Relaxed structures from a DFT study of these cases:
- an O vacancy with added F near the interface of amorphous Al2O3 on amorphous SiO2
- an O vacancy near the interface of amorphous Al2O3 on amorphous SiO2

They can include metastable forms and reference structures, such as a clean host or a free molecule. Learned potentials proposed many of the starting structures, and made any amorphous part.

A periodic cell (Al52FO147Si35, charge -1), relaxed in r2SCAN:
235
Lattice="11 0 0 0 11 0 0 0 24.3453" pbc="T T T"
Al 5.401 1.024 0.03
Al 2.388 8.508 0.009
Al 2.469 2.861 0.076
O 2.905 6.445 0.175
Si 7.145 7.401 0.227
O 0.986 1.942 0.251
O 4.193 8.827 0.316
Si 8.916 5.173 0.408
Al 5.992 4.782 0.577
O 2.353 10.375 0.553
Al 0.812 0.23 0.75
Al 10.482 2.802 0.781
O 9.419 1.523 1.14
O 7.669 4.366 1.134
O 6.082 6.525 1.149
Al 9.872 7.78 1.223
O 8.108 8.32 1.207
O 9.578 6.049 1.64
Al 3.802 10.129 1.591
O 4.99 0.458 1.666
O 1.862 8.088 1.667
O 2.781 3.302 1.751
Al 2.396 6.429 1.902
O 5.471 4.051 2.065
O 10.933 3.491 2.349
O 0.626 10.917 2.516
Al 8.508 1.269 2.558
O 10.525 8.558 2.597
O 7.435 10.869 2.684
O 1.263 5.446 2.822
Al 7.419 9.125 2.794
Al 4.125 3.429 2.882
Al 5.467 6.824 2.889
O 5.8 8.517 2.868
Al 1.253 9.234 2.898
Al 7.186 4.121 2.997
Al 10.362 5.128 2.968
O 7.124 2.295 3.116
Al 1.538 3.599 3.088
O 3.715 6.46 3.131
O 3.067 9.926 3.173
Al 5.901 0.939 3.25
O 8.81 4.391 3.667
O 4.505 2.033 3.852
O 6.361 5.61 3.895
Al 0.319 0.883 3.966
O 9.602 1.362 3.96
O 1.647 2.039 4.029
O 8.385 8.399 4.056
O 3.007 4.062 4.185
O 10.24 6.261 4.301
Al 10.198 7.999 4.331
O 0.98 8.562 4.521
O 5.563 10.815 4.642
Al 3.042 5.797 4.74
Al 3.883 10.247 4.699
Al 3.17 2.237 5.1
Al 9.168 5.183 5.331
Al 9.374 2.381 5.406
O 10.82 3.367 5.422
O 0.244 10.9 5.481
O 3.556 8.767 5.622
O 3.009 0.483 5.659
Al 6.225 5.928 5.745
O 4.398 5.682 5.8
Al 7.871 8.211 5.772
O 8.003 6.379 5.944
O 8.331 3.655 6.04
Al 1.866 8.303 5.989
O 1.962 6.541 6.081
O 6.096 7.717 6.14
O 7.961 10.038 6.096
Al 6.486 0.028 6.213
O 9.817 8.336 6.182
Al 9.675 10.429 6.441
Al 1.584 0.132 6.635
O 6.515 1.662 6.639
O 9.473 1.242 6.734
O 3.456 3.018 6.69
O 10.279 5.495 6.742
Al 4.717 8.484 6.92
O 6.088 4.612 7.048
Al 10.951 3.939 7.052
Al 7.086 3.168 7.16
O 5.585 9.979 7.25
Al 4.326 4.574 7.282
O 1.664 9.495 7.376
Al 9.802 6.927 7.629
O 1.243 1.469 7.72
O 1.507 4.252 7.735
Al 1.824 5.97 7.819
O 10.094 10.49 8.192
Al 10.475 1.318 8.338
Al 2.484 2.825 8.284
O 3.523 5.888 8.345
O 10.094 3.112 8.391
O 0.442 6.958 8.482
O 8.752 8.124 8.545
O 3.994 8.768 8.567
O 8.691 5.698 8.76
O 7.337 3.294 8.975
O 4.221 3.621 8.986
Al 2.407 9.373 9.03
Al 5.684 9.628 9.002
Al 8.908 9.721 9.237
O 7.3 10.414 9.327
Al 8.952 4.054 9.361
Al 7.715 7.002 9.414
O 5.031 0.144 9.723
O 6.207 7.941 9.663
Al 5.804 3.652 9.843
O 1.899 2.733 9.971
O 2.395 10.85 9.997
Al 3.692 5.351 10.147
O 10.802 1.041 10.195
O 1.752 5.458 10.23
Al 0.668 6.876 10.251
O 1.877 8.212 10.342
O 5.592 5.291 10.421
Al 6.643 0.663 10.516
Al 1.551 1.235 10.826
O 9.751 4.158 10.916
O 9.486 9.877 10.855
O 8.263 1.241 10.958
O 5.889 2.42 11.133
O 3.992 6.88 11.149
Al 3.998 10.826 11.108
Si 9.621 0.423 11.223
O 7.773 6.744 11.155
Al 5.846 6.977 11.24
O 10.325 7.255 11.221
Al 1.505 3.958 11.308
Si 2.917 7.991 11.649
O 3.31 4.143 11.721
O 3.663 9.337 11.923
O 5.798 10.913 11.948
O 3.085 1.001 12.068
O 0.923 2.36 12.22
Si 9.046 7.076 12.161
O 7.566 3.994 12.28
Si 9.15 4.295 12.413
Si 6.413 2.963 12.625
O 10.155 0.624 12.742
O 0.893 4.938 12.655
O 2.002 7.374 12.812
O 6.007 7.755 12.821
O 9.246 5.757 13.076
O 8.579 8.255 13.165
Si 10.761 2.011 13.332
Si 3.688 4.015 13.313
O 9.708 3.2 13.435
O 5.293 3.857 13.382
Si 6.075 0.238 13.507
O 6.836 1.686 13.534
Si 1.643 5.98 13.593
Si 3.225 1.097 13.699
Si 7.082 8.412 13.814
O 3.092 2.676 14.038
O 3.066 5.3 14.087
O 6.878 10.014 14.144
O 4.632 0.485 14.2
O 2.097 0.186 14.409
O 0.695 6.428 14.804
O 0.15 1.759 14.876
O 7.054 7.724 15.284
Si 1.063 0.633 15.572
Si 0.003 6.525 16.232
O 0.212 10.409 16.152
O 9.8 5.457 16.446
O 10.384 8.002 16.486
O 1.912 1.288 16.763
Si 6.862 7.828 16.873
O 1.141 6.235 17.331
O 5.406 7.221 17.251
O 7.06 9.408 17.338
Si 10.693 9.372 17.276
O 8.17 1.177 17.587
O 7.82 6.747 17.606
O 1.629 3.674 17.725
Si 8.856 5.528 17.767
O 8.205 4.021 17.927
O 3.149 8.166 17.852
Si 1.859 2.136 18.113
O 9.426 9.959 18.067
Si 7.951 10.586 18.082
Si 1.852 5.17 18.291
O 3.429 5.574 18.286
Si 4.207 7.012 18.281
O 0.749 9.091 18.452
Si 8.028 2.526 18.555
O 3.271 1.988 18.897
Si 2.259 8.957 18.933
O 9.771 6.031 19.015
O 0.738 1.477 19.116
O 2.882 10.418 19.095
O 6.527 2.309 19.163
O 7.276 10.798 19.555
O 1.13 5.199 19.749
O 9.073 2.44 19.819
O 4.698 7.234 19.827
Si 3.36 0.715 19.9
Si 6.361 1.016 20.146
O 4.863 0.491 20.329
Si 10.686 5.707 20.315
O 2.342 8.126 20.321
Si 0.769 1.286 20.747
O 2.324 0.975 21.139
O 9.725 4.678 21.114
Si 3.664 7.53 21.054
Si 9.686 3.093 21.189
O 10.774 0.178 21.342
O 0.242 2.669 21.377
O 0.021 6.815 21.403
O 6.743 1.506 21.603
O 3.374 6.207 21.919
O 4.308 8.665 22.011
O 9.902 8.934 22.113
O 8.851 2.633 22.484
Si 0.034 7.874 22.61
Si 9.995 10.462 22.591
O 8.512 0.064 22.827
Si 7.763 1.493 22.835
O 1.532 8.423 22.875
O 2.408 4.153 23.324
Si 3.409 5.405 23.325
Si 5.103 9.151 23.309
O 5.36 10.703 23.301
O 6.458 8.277 23.445
O 4.918 4.866 23.612
O 8.05 6.242 23.852
F 3.919 1.937 23.991
O 10.762 10.464 23.995
O 6.869 1.87 24.131
O 10.554 7.366 24.063
O 10.017 4.199 24.193

A periodic cell (Al52FO147Si35, charge +1), relaxed in r2SCAN:
235
Lattice="11 0 0 0 11 0 0 0 24.3453" pbc="T T T"
Al 2.152 8.86 0.014
F 3.502 1.238 0.135
Al 2.492 2.669 0.088
Si 7.023 7.178 0.236
O 3.912 9.303 0.187
O 0.916 1.939 0.277
Si 8.911 5.105 0.374
O 3.211 6.017 0.41
Al 6.085 4.574 0.609
Al 6.513 0.304 0.685
Al 10.527 2.874 0.788
O 1.837 10.424 0.814
Al 0.254 0.353 0.917
Al 9.849 7.768 1.04
O 8.036 8.201 1.054
O 7.761 4.212 1.191
O 9.668 1.433 1.255
O 6.139 6.288 1.303
Al 3.557 10.742 1.346
O 9.561 6.042 1.568
O 1.893 8.037 1.572
O 5.146 0.495 1.817
O 2.765 3.281 1.764
Al 2.455 6.43 1.891
O 5.522 3.911 2.125
O 7.609 10.752 2.105
O 10.895 3.547 2.369
O 10.528 8.55 2.409
Al 8.586 1.2 2.584
Al 7.481 9.031 2.634
Al 1.285 9.367 2.685
O 0.386 10.965 2.691
O 1.266 5.481 2.807
Al 4.068 3.525 2.901
Al 10.361 5.206 2.925
Al 5.489 6.749 2.935
O 5.909 8.408 2.89
Al 7.22 4.075 3.026
O 3.064 10.182 3.011
O 7.175 2.184 3.146
Al 1.517 3.635 3.06
O 3.726 6.478 3.201
Al 5.741 1.142 3.377
O 8.823 4.428 3.675
O 4.446 2.174 3.941
O 1.63 2.08 4.018
O 6.336 5.513 3.962
O 8.449 8.497 3.976
Al 0.266 0.962 4.105
O 9.498 1.316 4.075
O 2.942 4.136 4.204
Al 10.251 8.07 4.193
O 10.23 6.325 4.259
O 1.021 8.638 4.351
Al 3.862 10.305 4.569
O 5.585 10.86 4.588
Al 3.047 5.845 4.774
Al 3.083 2.283 5.133
Al 9.155 5.232 5.299
Al 9.307 2.339 5.522
O 10.831 3.188 5.49
O 3.555 8.812 5.487
O 2.999 0.499 5.625
O 0.242 10.921 5.557
Al 7.906 8.251 5.694
O 4.388 5.735 5.839
Al 6.223 5.951 5.772
O 8.015 6.433 5.931
Al 1.843 8.375 5.861
O 8.332 3.703 6.045
O 1.96 6.621 6.055
O 6.099 7.76 6.063
O 9.863 8.384 6.1
O 7.97 10.052 6.052
Al 6.512 0.055 6.186
O 6.556 1.72 6.491
Al 9.692 10.389 6.473
Al 1.609 0.13 6.658
O 3.439 3.044 6.689
O 10.305 5.482 6.672
O 9.406 1.195 6.831
Al 4.716 8.559 6.803
O 6.078 4.635 7.045
Al 10.935 3.912 7.056
Al 7.081 3.2 7.158
O 5.578 10.03 7.198
Al 4.315 4.59 7.306
O 1.705 9.469 7.318
Al 9.803 6.903 7.592
O 1.264 1.464 7.729
O 1.498 4.258 7.697
Al 1.805 5.973 7.807
O 10.15 10.433 8.204
Al 2.474 2.842 8.3
O 3.493 5.883 8.34
Al 10.487 1.289 8.374
O 10.092 3.096 8.394
O 0.436 6.963 8.441
O 3.999 8.739 8.447
O 8.744 8.11 8.473
O 8.702 5.679 8.72
O 7.322 3.291 8.953
O 4.218 3.601 8.96
Al 2.438 9.361 8.999
Al 5.697 9.601 8.952
Al 8.92 9.692 9.225
O 7.31 10.395 9.263
Al 8.95 4.037 9.37
Al 7.734 6.991 9.393
O 6.212 7.917 9.597
O 5.036 0.096 9.691
Al 5.791 3.641 9.845
O 2.414 10.85 9.939
O 1.882 2.723 9.97
O 10.813 1.005 10.196
Al 3.665 5.343 10.16
O 1.723 5.445 10.196
Al 0.66 6.873 10.234
O 1.889 8.197 10.277
O 5.577 5.286 10.38
Al 6.648 0.632 10.492
Al 1.56 1.217 10.84
O 9.465 9.851 10.845
O 8.271 1.224 10.889
O 9.785 4.145 10.898
O 5.879 2.391 11.099
O 7.76 6.726 11.122
O 3.989 6.875 11.115
Al 4.016 10.824 11.104
Si 9.613 0.398 11.215
Al 5.845 6.967 11.216
O 10.287 7.242 11.158
Al 1.47 3.945 11.307
Si 2.909 7.98 11.613
O 3.295 4.148 11.682
O 3.663 9.322 11.867
O 5.794 10.907 11.922
O 3.051 0.959 12.067
Si 9.033 7.061 12.142
O 0.907 2.334 12.224
O 7.582 3.96 12.193
Si 9.162 4.271 12.396
Si 6.418 2.954 12.59
O 0.874 4.932 12.641
O 10.129 0.599 12.729
O 1.957 7.362 12.735
O 6.004 7.758 12.782
O 9.236 5.738 13.043
O 8.567 8.235 13.14
Si 10.745 1.974 13.345
O 5.301 3.873 13.316
Si 3.693 4.03 13.279
O 9.7 3.176 13.423
Si 6.079 0.237 13.487
O 6.845 1.682 13.493
Si 1.626 5.984 13.572
Si 3.216 1.101 13.708
Si 7.071 8.405 13.8
O 3.101 2.69 13.997
O 3.067 5.322 14.034
O 6.886 10.012 14.106
O 4.637 0.494 14.166
O 2.117 0.215 14.476
O 0.687 6.457 14.771
O 0.105 1.687 14.885
O 7.02 7.734 15.268
Si 1.04 0.602 15.631
Si 0.011 6.504 16.219
O 0.27 10.316 16.19
O 9.842 5.39 16.4
O 10.348 7.955 16.511
O 1.784 1.289 16.863
Si 6.902 7.828 16.872
O 1.196 6.246 17.276
O 5.445 7.294 17.321
Si 10.722 9.299 17.325
O 7.154 9.393 17.351
O 7.842 6.688 17.53
O 8.179 1.151 17.629
O 1.783 3.719 17.697
Si 8.864 5.461 17.7
O 8.187 3.972 17.894
O 3.279 8.347 18.04
O 9.501 9.965 18.133
Si 8.01 10.563 18.133
Si 1.886 2.193 18.173
Si 1.933 5.221 18.261
O 3.48 5.694 18.32
Si 4.28 7.114 18.388
O 0.756 8.911 18.495
Si 8.024 2.502 18.582
O 3.329 1.936 18.861
O 9.789 5.959 18.939
Si 2.229 8.952 19.101
O 0.783 1.72 19.297
O 6.553 2.269 19.262
O 2.562 10.48 19.424
O 7.335 10.767 19.614
O 1.186 5.207 19.71
O 9.095 2.47 19.827
O 4.792 7.234 19.946
Si 3.349 0.761 19.976
O 4.855 0.337 20.212
Si 6.341 0.935 20.179
Si 10.731 5.717 20.222
O 2.396 8.034 20.433
Si 0.855 1.382 20.902
O 9.844 4.718 21.116
Si 9.591 3.158 21.216
O 0.022 6.92 21.221
Si 3.76 7.548 21.165
O 2.457 1.29 21.256
O 0.168 0.033 21.464
O 6.523 1.344 21.72
O 0.023 2.536 21.668
O 4.329 8.85 22.004
O 9.825 8.966 22.05
O 3.549 6.272 22.147
O 8.463 2.959 22.363
O 8.744 0.376 22.532
Si 10.953 7.872 22.491
Si 10.069 10.477 22.532
Si 7.709 1.587 22.757
O 1.419 8.447 22.898
O 2.683 3.909 23.285
Si 3.628 5.219 23.392
Si 5.095 9.114 23.382
O 5.148 4.647 23.566
O 5.994 7.782 23.564
O 6.082 10.308 23.714
O 7.925 6.05 23.831
O 10.421 7.23 23.879
O 10.022 4.164 24.134
O 10.505 10.328 24.087
O 7.143 1.712 24.274

A periodic cell (Al52FO147Si35, net moment 1 μB), relaxed in r2SCAN:
235
Lattice="11 0 0 0 11 0 0 0 24.3453" pbc="T T T"
Al 5.567 1.045 0.016
Al 2.581 2.566 0.119
Al 2.149 8.684 0.105
O 0.902 1.933 0.228
Si 7.01 7.471 0.297
O 3.875 9.208 0.253
Si 8.834 5.259 0.418
O 3.004 6.131 0.361
Al 5.934 4.856 0.625
Al 10.505 2.91 0.714
O 1.725 10.276 0.825
Al 0.221 0.356 0.874
O 9.628 1.47 1.235
O 7.612 4.425 1.167
O 5.997 6.573 1.248
Al 9.803 7.839 1.163
O 8.034 8.362 1.236
Al 3.424 10.716 1.395
O 5.073 0.511 1.644
O 9.536 6.105 1.65
O 1.819 7.983 1.699
O 2.748 3.274 1.775
Al 2.422 6.397 1.963
O 5.428 4.126 2.125
O 10.922 3.596 2.301
O 10.493 8.623 2.507
Al 8.537 1.298 2.583
O 0.37 0.013 2.668
Al 1.23 9.383 2.716
O 7.475 10.897 2.702
Al 7.422 9.154 2.832
Al 4.098 3.397 2.868
Al 7.176 4.164 3.005
Al 10.353 5.198 2.967
O 1.307 5.455 2.985
Al 5.453 6.835 2.982
O 7.129 2.335 3.062
Al 1.527 3.604 3.076
O 5.862 8.484 3.074
O 3.014 10.15 3.052
Al 5.918 0.952 3.209
O 3.712 6.497 3.222
O 8.804 4.452 3.681
O 4.505 2.027 3.85
O 6.36 5.611 3.965
Al 0.244 0.98 4.085
O 9.515 1.435 4.053
O 1.618 2.083 4.066
O 8.435 8.464 4.071
O 3.035 4.053 4.205
O 10.232 6.335 4.296
Al 10.232 8.081 4.263
O 0.991 8.671 4.409
Al 3.867 10.311 4.574
O 5.565 10.848 4.615
Al 3.027 5.784 4.746
Al 3.166 2.258 5.098
Al 9.158 5.25 5.326
Al 9.32 2.407 5.506
O 10.811 3.316 5.473
O 3.562 8.823 5.515
O 3.003 0.496 5.639
O 0.212 10.949 5.553
O 4.378 5.719 5.825
Al 6.219 5.969 5.788
Al 7.894 8.257 5.768
Al 1.863 8.371 5.867
O 8.014 6.439 5.985
O 8.325 3.734 6.072
O 1.966 6.615 6.053
O 7.96 10.071 6.105
Al 6.487 0.074 6.176
O 6.098 7.757 6.16
O 9.856 8.39 6.177
Al 9.674 10.44 6.485
Al 1.595 0.145 6.638
O 6.548 1.724 6.554
O 3.465 3.027 6.691
O 10.304 5.528 6.717
O 9.425 1.256 6.82
Al 4.711 8.588 6.832
Al 10.941 3.962 7.066
O 6.074 4.652 7.068
Al 7.076 3.214 7.171
O 5.579 10.053 7.226
Al 4.312 4.6 7.295
O 1.695 9.484 7.322
Al 9.813 6.964 7.6
O 1.261 1.476 7.726
O 1.518 4.277 7.692
Al 1.812 5.997 7.791
O 10.133 10.486 8.218
Al 2.48 2.848 8.277
O 3.497 5.907 8.34
Al 10.49 1.33 8.368
O 10.11 3.136 8.409
O 0.454 6.993 8.459
O 8.755 8.141 8.525
O 3.996 8.764 8.48
O 8.701 5.711 8.752
O 7.331 3.312 8.972
O 4.221 3.636 8.976
Al 2.424 9.375 8.996
Al 5.704 9.626 8.968
Al 8.927 9.727 9.249
O 7.315 10.414 9.304
Al 8.952 4.069 9.373
Al 7.736 7.018 9.417
O 6.214 7.943 9.632
O 5.045 0.13 9.698
Al 5.798 3.662 9.853
O 2.41 10.862 9.941
O 1.892 2.748 9.954
Al 3.677 5.36 10.146
O 10.815 1.042 10.202
O 1.731 5.465 10.213
Al 0.663 6.891 10.244
O 1.885 8.221 10.299
O 5.589 5.304 10.403
Al 6.655 0.655 10.508
Al 1.569 1.244 10.817
O 8.276 1.246 10.926
O 9.768 4.167 10.914
O 9.488 9.882 10.869
O 5.892 2.41 11.114
O 3.992 6.894 11.118
Al 4.015 10.835 11.087
Si 9.628 0.431 11.232
O 7.766 6.755 11.151
Al 5.846 6.983 11.234
O 10.303 7.264 11.196
Al 1.49 3.966 11.302
Si 2.915 7.999 11.621
O 3.308 4.157 11.689
O 3.664 9.345 11.88
O 5.804 10.906 11.929
O 3.085 1.008 12.025
O 0.926 2.364 12.21
O 7.58 3.975 12.248
Si 9.039 7.082 12.168
Si 9.16 4.293 12.413
Si 6.422 2.954 12.611
O 0.893 4.946 12.649
O 10.154 0.636 12.746
O 1.985 7.378 12.762
O 5.994 7.745 12.819
O 9.245 5.757 13.066
O 8.556 8.241 13.184
Si 10.776 2.017 13.342
O 5.299 3.858 13.345
Si 3.695 4.024 13.284
O 9.719 3.204 13.436
Si 6.068 0.229 13.497
O 6.838 1.674 13.514
Si 1.652 5.991 13.579
Si 3.211 1.102 13.665
Si 7.056 8.395 13.84
O 3.09 2.683 13.996
O 3.086 5.318 14.047
O 6.856 10.003 14.141
O 4.617 0.489 14.161
O 2.072 0.177 14.332
O 0.728 6.453 14.793
O 0.172 1.758 14.88
O 6.996 7.721 15.312
Si 1.073 0.595 15.545
O 0.204 10.382 16.119
Si 0.07 6.484 16.246
O 9.855 5.426 16.423
O 10.476 7.958 16.55
O 1.983 1.196 16.717
Si 6.883 7.79 16.922
O 1.217 6.102 17.3
Si 10.747 9.361 17.292
O 5.462 7.159 17.38
O 7.097 9.366 17.393
O 8.212 1.125 17.553
O 7.89 6.709 17.581
Si 8.916 5.482 17.748
O 1.66 3.542 17.751
O 8.283 3.97 17.893
O 3.148 8.003 17.899
Si 1.923 2 18.099
O 9.473 9.92 18.091
Si 7.998 10.556 18.108
Si 1.909 5.046 18.286
O 3.491 5.428 18.293
Si 4.231 6.886 18.36
O 0.839 9.155 18.448
Si 8.086 2.478 18.514
O 3.337 1.858 18.875
O 9.822 5.963 19.012
Si 2.317 8.874 18.961
O 0.823 1.271 19.076
O 6.577 2.304 19.112
O 3.094 10.262 19.122
O 7.35 10.826 19.587
O 1.179 5.115 19.738
O 9.13 2.344 19.781
Si 3.463 0.606 19.902
O 4.636 7.094 19.932
Si 6.43 1.058 20.153
Si 10.731 5.595 20.304
O 4.959 0.496 20.386
O 2.291 8.05 20.359
Si 0.857 1.152 20.716
O 2.4 0.826 21.125
Si 9.802 2.964 21.134
O 9.771 4.551 21.089
Si 3.59 7.448 21.139
O 0.375 2.591 21.246
O 10.845 0.102 21.379
O 0.062 6.664 21.434
O 6.803 1.681 21.581
O 4.232 8.655 22.017
O 9.924 8.825 21.983
O 3.273 6.167 22.059
O 9.103 2.404 22.483
Si 9.926 10.344 22.493
O 8.407 10.895 22.523
Si 0.008 7.776 22.576
Si 7.863 1.397 22.745
O 1.477 8.352 22.928
O 5.306 10.811 23.209
Si 4.917 9.284 23.309
O 2.533 3.915 23.372
Si 3.433 5.243 23.392
O 5.023 4.896 23.558
O 6.227 8.378 23.628
O 7.907 6.317 23.906
O 10.439 7.316 24.018
O 10.442 10.377 24.013
F 4.418 2.329 24.111
O 7.149 1.678 24.165
O 9.879 4.253 24.164

A periodic cell (Al52FO147Si35, net moment 1 μB), relaxed in r2SCAN:
235
Lattice="11 0 0 0 11 0 0 0 24.3453" pbc="T T T"
Al 5.4 1.011 0.039
Al 2.391 8.508 0.012
Al 2.475 2.86 0.084
O 2.922 6.422 0.197
Si 7.145 7.378 0.232
O 1.002 1.936 0.284
Si 8.929 5.159 0.407
O 4.199 8.806 0.354
Al 6.012 4.761 0.58
O 2.369 10.372 0.563
Al 0.828 0.224 0.762
Al 10.494 2.793 0.798
O 7.684 4.351 1.144
O 9.419 1.529 1.156
O 6.085 6.505 1.162
Al 9.87 7.78 1.218
O 8.099 8.303 1.214
O 9.588 6.044 1.638
Al 3.81 10.12 1.599
O 4.993 0.452 1.682
O 1.856 8.08 1.667
O 2.792 3.315 1.759
Al 2.401 6.429 1.908
O 5.479 4.042 2.073
O 10.945 3.488 2.364
O 0.641 10.91 2.527
Al 8.51 1.26 2.566
O 10.523 8.557 2.597
O 7.436 10.858 2.691
O 1.276 5.445 2.835
Al 7.421 9.112 2.8
Al 4.13 3.43 2.894
Al 5.472 6.805 2.892
O 5.807 8.495 2.895
Al 1.255 9.226 2.898
Al 7.198 4.112 2.994
Al 10.368 5.125 2.967
O 7.128 2.287 3.13
Al 1.548 3.597 3.097
O 3.719 6.453 3.141
O 3.078 9.907 3.178
Al 5.905 0.931 3.257
O 8.817 4.388 3.666
O 4.513 2.033 3.857
O 6.364 5.594 3.9
Al 0.326 0.88 3.97
O 9.607 1.35 3.965
O 1.66 2.03 4.03
O 8.389 8.388 4.059
O 3.012 4.062 4.195
O 10.253 6.253 4.302
Al 10.203 7.989 4.328
O 0.992 8.543 4.517
O 5.565 10.805 4.642
Al 3.892 10.224 4.704
Al 3.047 5.793 4.753
Al 3.178 2.217 5.102
Al 9.18 5.176 5.33
Al 9.386 2.375 5.406
O 10.833 3.362 5.411
O 0.252 10.884 5.474
O 3.565 8.742 5.623
O 3.014 0.461 5.656
Al 6.238 5.919 5.748
O 4.409 5.682 5.799
Al 7.885 8.204 5.778
O 8.015 6.373 5.941
O 8.342 3.649 6.032
Al 1.868 8.29 5.989
O 1.977 6.536 6.104
O 7.97 10.032 6.09
Al 6.495 0.019 6.21
O 6.11 7.705 6.158
O 9.831 8.334 6.173
Al 9.683 10.423 6.44
Al 1.586 0.114 6.631
O 6.532 1.658 6.615
O 9.488 1.235 6.731
O 3.472 3 6.681
O 10.291 5.487 6.74
Al 4.728 8.478 6.92
Al 10.966 3.931 7.044
O 6.096 4.597 7.033
Al 7.101 3.16 7.154
O 5.588 9.976 7.241
Al 4.336 4.563 7.278
O 1.675 9.479 7.37
Al 9.812 6.918 7.627
O 1.259 1.456 7.707
O 1.528 4.235 7.712
Al 1.833 5.947 7.858
O 10.11 10.48 8.184
Al 10.492 1.311 8.338
Al 2.5 2.812 8.277
O 3.545 5.884 8.335
O 10.107 3.106 8.379
O 0.452 6.968 8.47
O 8.752 8.123 8.52
O 3.996 8.758 8.552
O 8.698 5.697 8.751
O 7.349 3.291 8.96
O 4.237 3.607 8.966
Al 2.42 9.377 9.031
Al 5.694 9.627 8.996
Al 8.916 9.717 9.228
O 7.308 10.413 9.309
Al 8.966 4.05 9.353
Al 7.727 7.002 9.409
O 6.213 7.936 9.635
O 5.039 0.14 9.71
Al 5.816 3.653 9.83
O 1.908 2.728 9.957
O 2.409 10.86 9.978
Al 3.706 5.35 10.143
O 10.816 1.035 10.184
O 1.755 5.459 10.173
Al 0.672 6.883 10.247
O 1.885 8.213 10.326
O 5.602 5.295 10.394
Al 6.653 0.665 10.506
Al 1.562 1.236 10.83
O 9.493 9.875 10.842
O 8.277 1.242 10.93
O 9.781 4.161 10.896
O 5.895 2.419 11.111
O 7.772 6.747 11.145
O 3.997 6.878 11.137
Al 4.014 10.838 11.108
Si 9.63 0.422 11.211
Al 5.852 6.982 11.229
O 10.314 7.26 11.192
Al 1.501 3.961 11.283
Si 2.926 7.994 11.637
O 3.31 4.157 11.69
O 3.681 9.337 11.891
O 5.803 10.928 11.937
O 3.076 0.99 12.071
O 0.927 2.369 12.209
O 7.583 3.993 12.226
Si 9.047 7.08 12.152
Si 9.166 4.296 12.392
Si 6.425 2.977 12.6
O 0.894 4.966 12.608
O 10.165 0.624 12.726
O 1.996 7.389 12.79
O 6.011 7.779 12.795
O 9.252 5.757 13.056
O 8.583 8.259 13.151
Si 10.766 2.011 13.325
O 5.305 3.886 13.338
Si 3.698 4.035 13.286
O 9.713 3.201 13.416
Si 6.088 0.257 13.496
O 6.847 1.706 13.512
Si 1.636 5.993 13.572
Si 3.234 1.112 13.704
Si 7.085 8.428 13.798
O 3.109 2.696 14.013
O 3.064 5.317 14.053
O 6.898 10.033 14.121
O 4.647 0.503 14.187
O 2.121 0.217 14.447
O 0.678 6.428 14.775
O 0.144 1.754 14.867
O 7.037 7.743 15.264
Si 1.06 0.647 15.595
Si 10.988 6.54 16.208
O 0.237 10.398 16.156
O 9.8 5.458 16.435
O 10.35 8.012 16.449
O 1.851 1.323 16.808
Si 6.862 7.861 16.856
O 1.145 6.289 17.298
O 5.4 7.291 17.254
O 7.076 9.44 17.311
Si 10.685 9.362 17.266
O 8.167 1.206 17.595
O 7.805 6.759 17.573
O 1.687 3.742 17.703
Si 8.847 5.547 17.75
O 8.197 4.043 17.944
O 3.191 8.303 17.915
Si 1.863 2.209 18.134
O 9.436 9.988 18.057
Si 7.959 10.609 18.073
Si 1.861 5.241 18.273
O 3.425 5.678 18.294
Si 4.217 7.106 18.303
O 0.715 9.021 18.45
Si 8.015 2.547 18.57
O 3.291 2.008 18.877
O 9.766 6.086 18.98
Si 2.209 8.989 18.99
O 0.743 1.652 19.197
O 6.52 2.315 19.192
O 2.678 10.49 19.253
O 7.283 10.802 19.55
O 1.122 5.249 19.725
O 9.057 2.462 19.838
Si 3.334 0.78 19.934
O 4.718 7.28 19.856
Si 6.34 0.996 20.137
O 4.842 0.442 20.267
Si 10.677 5.766 20.279
O 2.327 8.102 20.344
Si 0.79 1.391 20.816
O 9.718 4.741 21.076
Si 3.66 7.529 21.068
O 2.369 1.186 21.2
Si 9.615 3.165 21.203
O 10.912 0.164 21.369
O 10.995 6.874 21.375
O 0.129 2.677 21.526
O 6.662 1.437 21.628
O 3.395 6.198 21.935
O 4.263 8.661 22.061
O 9.88 8.986 22.136
O 8.65 2.833 22.451
Si 0.005 7.903 22.604
Si 10.045 10.516 22.594
O 8.608 0.225 22.8
Si 7.722 1.569 22.817
O 1.509 8.424 22.901
O 2.408 4.147 23.334
Si 3.419 5.39 23.333
Si 5.097 9.128 23.334
O 5.368 10.675 23.342
O 6.447 8.246 23.453
O 4.919 4.834 23.634
O 8.037 6.212 23.858
F 3.921 1.927 24.026
O 10.514 7.362 24.046
O 10.764 10.463 24.028
O 6.843 1.891 24.145
O 10.035 4.185 24.206
